According to ωB97X-D3(BJ), the gas-phase protolysis RuCp2 + PH3 → Ru(PH2)Cp + CpH has a length of the newly formed Ru–P bond in the first product of 2.13 Å, a Mayer bond index for the Ru-P bond formed in the first product of 1.28, a Hirshfeld charge q(Ru) in the first product of 0.18 e, a new H–C bond length in the second product of 1.11 Å and a Mayer's bond order for the new hydrogen-carbon bond in the second-listed product of 0.92.